Computed values

Sr3Ti2O6 (103) [I4/mmm, No. 139] was studied in r²SCAN, where its work function equals 2.49 eV.
ZrIr (111) [Cmcm, No. 63] was studied in r²SCAN, where its work function equals 3.86 eV.